Compound; Symmetry; Method; Lowest q = 0 optical phonon frequency ν_opt (minus sign if imaginary) [cm-1]
ordered BeSe0.25Te0.75; P-4m2; GFN1-xTB (tight binding); 94.33